Compound; Symmetry; Case; Functional; Mean LTC at 300 K (phonon Boltzmann equation, machine-learned force field) [W/m-K]; κ_ph at 300 K along the most thermally conductive direction, from the BTE using a machine learning potential (MLP) [W/m-K]; min. principal κ_L (300 K, BTE, MLIP) [W/m-K]; max/min LTC anisotropy at 300 K (MLIP-BTE); Direction-averaged LTC in the isotopically pure limit at 300 K (MLP-based phonon BTE) [W/m-K]; MLIP-BTE average phonon linewidth normalized by frequency at 300 K [%]
KInHf2N4; R-3m; temperature: 300; Boltzmann equation in PET-MAD, on a structure that the potential relaxed and DFT didn't; 11.38; 15.36; 3.41; 4.51; 11.57; 1.81